1. intermetallic Sc2Rh4InAl (No. 123), (001) slab, terminated by a half-occupied layer of ScIn, with 2 Rh beneath: r²SCAN vertical relaxation of surface scandium (negative towards the centre of the slab) -0.30 Å, vertical relaxation of surface indium (negative towards the centre of the slab) -0.02 Å
2. CaLa3O4Se3 (No. 38), (010) slab, CaLa3O4Se3-terminated, with CaLa3O4Se3 beneath: r²SCAN vertical relaxation of surface calcium (negative towards the centre of the slab) -0.37 Å, vertical relaxation of surface lanthanum (negative towards the centre of the slab) -0.17 Å, vertical relaxation of surface oxygen (negative towards the centre of the slab) -0.11 Å
3. PbZrO4 (I41/a), (001) surface, ending in 2 O over PbZr: r²SCAN vertical relaxation of surface oxygen (negative towards the centre of the slab) -0.02 Å
4. SrZn2F6 (P-31m), (10-10) surface, ending in 2 F over Zn: r²SCAN vertical relaxation of surface fluorine (negative towards the centre of the slab) 0.04 Å